{"formula": "Lu2ZnTiO6", "sg": "R-3", "xc": "r²SCAN", "hole mass (harmonic mean over directions) [m_e]": 1.058}
{"formula": "InLuRb₂I₆", "sg": "Fm-3m", "xc": "r²SCAN", "hole mass (harmonic mean over directions) [m_e]": 0.499, "highest zone-centre vibration of the computed cell [cm⁻¹]": 130.0}
{"formula": "NaAlS2", "sg": "I-42d", "xc": "TASK", "remark": "doubtful", "hole mass (harmonic mean over directions) [m_e]": 0.980}
{"formula": "In₂Ag₂TeSe₃", "sg": "C2", "xc": "r2SCAN+D3(BJ)", "hole mass (harmonic mean over directions) [m_e]": 0.161, "energy of mixing from AgInTe2 and AgInSe2 in the I-42d structure [meV/atom]": 6.388}
{"formula": "HgK₂Se", "sg": "Fm-3m", "xc": "r²SCAN", "hole mass (harmonic mean over directions) [m_e]": 0.608}
{"formula": "NbHf₂ScO₈", "sg": "I-4", "xc": "r²SCAN", "hole mass (harmonic mean over directions) [m_e]": 1.835}
{"formula": "BeMgSrN₂", "sg": "I4mm", "xc": "SCAN+rVV10", "hole mass (harmonic mean over directions) [m_e]": 0.712}
{"formula": "MgSrOTe", "sg": "P6₃mc", "xc": "r²SCAN", "hole mass (harmonic mean over directions) [m_e]": 0.503}
{"formula": "AlNbO4", "sg": "Pnc2", "xc": "HISS", "remark": "doubtful", "hole mass (harmonic mean over directions) [m_e]": 2.021}
{"formula": "AuLaO₃", "sg": "Ama2", "xc": "r²SCAN", "hole mass (harmonic mean over directions) [m_e]": 1.683}
{"formula": "IrRbTe₂", "sg": "P6₃/mmc", "xc": "SCAN", "hole mass (harmonic mean over directions) [m_e]": 1.315}
{"formula": "ZnSc₆GeN₈", "sg": "P-42m", "xc": "r2SCAN+D3(BJ)", "remark": "doubtful", "hole mass (harmonic mean over directions) [m_e]": 4.465}
{"formula": "YIn₃Sc₂N₆", "sg": "C2/m", "xc": "r²SCAN", "remark": "doubtful", "hole mass (harmonic mean over directions) [m_e]": 0.438}
{"formula": "AuCuS₄Cl₂", "sg": "C2", "xc": "r2SCAN+D3(BJ)", "hole mass (harmonic mean over directions) [m_e]": 1.609, "highest zone-centre vibration of the computed cell [cm⁻¹]": 659.5, "energy of mixing from AuS2Cl and CuS2Cl in the C2221 structure [meV/atom]": 4.039}
{"formula": "K₄Sr₄AsPBi₂", "sg": "I4mm", "xc": "r²SCAN", "remark": "doubtful", "hole mass (harmonic mean over directions) [m_e]": 1.327}
{"formula": "RhNaRb₂I₅Br", "sg": "Cm", "xc": "LDA", "hole mass (harmonic mean over directions) [m_e]": 0.918, "highest zone-centre vibration of the computed cell [cm⁻¹]": 235.3, "energy of mixing from Rb2NaRhBr6 and Rb2NaRhI6 in the P-3m1 structure [meV/atom]": 1.428}
{"formula": "Sn₂PbSrO₆", "sg": "R3", "xc": "r²SCAN", "hole mass (harmonic mean over directions) [m_e]": 1.628, "highest zone-centre vibration of the computed cell [cm⁻¹]": 611.4}
{"formula": "AlGaIn₅AsSb₆", "sg": "Cm", "xc": "HISS", "hole mass (harmonic mean over directions) [m_e]": 0.225, "energy of mixing from Ga6AlAsSb6 and In6AlAsSb6 in the Imm2 structure [meV/atom]": 3.242}
{"formula": "RbCsS₂", "sg": "Pmc2₁", "xc": "MGGAC", "hole mass (harmonic mean over directions) [m_e]": 1.167}
{"formula": "AlPSe4", "sg": "I-4", "xc": "LDA", "remark": "doubtful", "hole mass (harmonic mean over directions) [m_e]": 0.638}
{"formula": "K₃Rb₅S₄", "sg": "Pm", "xc": "GGA-PBEsol", "hole mass (harmonic mean over directions) [m_e]": 1.702, "shear modulus (Hill average) [GPa]": 7.18, "Young's modulus (Hill average) [GPa]": 18.95, "Poisson's ratio (Hill average)": 0.319, "longitudinal speed of sound in a polycrystal [km/s]": 3.072}
{"formula": "TiK₂H₆", "sg": "P-62m", "xc": "GGA-PBEsol", "hole mass (harmonic mean over directions) [m_e]": 2.861, "shear modulus (Hill average) [GPa]": 26.65, "Young's modulus (Hill average) [GPa]": 65.70, "elastic constant C11 [GPa]": 77.27, "elastic constant C12 [GPa]": 27.27}
{"formula": "Zn₄CdSSe₄", "sg": "I-4m2", "xc": "r2SCAN+D3(BJ)", "hole mass (harmonic mean over directions) [m_e]": 0.313}
{"formula": "B₅N₃PAs", "sg": "Imm2", "xc": "GGA-PBEsol", "remark": "doubtful: the gap is so narrow that the bands may be inverted", "hole mass (harmonic mean over directions) [m_e]": 0.227}
{"formula": "YSi₂TaS₈", "sg": "I-4m2", "xc": "GGA-PBEsol", "hole mass (harmonic mean over directions) [m_e]": 0.985, "shear modulus (Hill average) [GPa]": 36.86, "Young's modulus (Hill average) [GPa]": 96.81, "elastic constant C11 [GPa]": 144.7, "elastic constant C12 [GPa]": 28.84}
{"formula": "SnIrZrLi", "sg": "F-43m", "xc": "r2SCAN+D3(BJ)", "hole mass (harmonic mean over directions) [m_e]": 0.632}
{"formula": "LiKTe", "sg": "P4/nmm", "xc": "optB88-vdW", "remark": "doubtful", "hole mass (harmonic mean over directions) [m_e]": 0.640}
{"formula": "Al₂MgTe₄", "sg": "R-3m", "xc": "r2SCAN+D3(BJ)", "hole mass (harmonic mean over directions) [m_e]": 1.451}
{"formula": "InScY₂N₄", "sg": "P4/mmm", "xc": "r2SCAN+rVV10", "remark": "doubtful: the gap is so narrow that the bands may be inverted", "hole mass (harmonic mean over directions) [m_e]": 0.565}
{"formula": "IrPS", "sg": "Pmn2₁", "xc": "r²SCAN", "hole mass (harmonic mean over directions) [m_e]": 0.410}
{"formula": "Bi₃ScSe₂Te₄", "sg": "Pm", "xc": "rVV10", "hole mass (harmonic mean over directions) [m_e]": 0.835, "shear modulus (Hill average) [GPa]": 18.51, "Young's modulus (Hill average) [GPa]": 46.67, "highest zone-centre vibration of the computed cell [cm⁻¹]": 200.4, "Poisson's ratio (Hill average)": 0.261}
{"formula": "BiSr₂SbO₆", "sg": "C2/m", "xc": "r²SCAN", "hole mass (harmonic mean over directions) [m_e]": 1.006, "highest zone-centre vibration of the computed cell [cm⁻¹]": 682.8}